First-principles data

Formula  Symmetry  Case  Functional  Result  experiment
AlN  F-43m  +1.5% uniaxial deformation along [001]  DFT (r2SCAN)  density 3.253 g/cm³; mean distance to the nearest neighbour 1.894 Å; shortest distance from Al to its first shell of neighbours 1.894 Å; longest distance from Al to its first shell of neighbours 1.894 Å; mean transverse strain -0.503 %  unstrained AlN (hexagonal, P63mc): density 3.25 g/cm³ (293 K)
ScYN2  Pmmn  -  DFT (r2SCAN)  density 5.153 g/cm³; mean distance to the nearest neighbour 2.300 Å; lattice constant a 3.313 Å; lattice constant b 4.732 Å; lattice constant c 6.655 Å; mean distance from the Y site to its 6 nearest neighbours 2.396 Å  -
Ba5SrZrO8  Immm  -  DFT (r2SCAN)  density 5.422 g/cm³; mean distance to the nearest neighbour 2.419 Å; lattice constant a 7.466 Å; lattice constant b 7.648 Å; lattice constant c 10.66 Å; mean distance from Sr to its 6 nearest neighbours 2.641 Å  -
TaNbWCu  P4mm  -  DFT (r2SCAN)  density 13.57 g/cm³; mean distance to the nearest neighbour 2.742 Å; lattice constant a 3.255 Å; lattice constant c 6.020 Å; mean distance from the Cu site to its 8 nearest neighbours 2.740 Å  -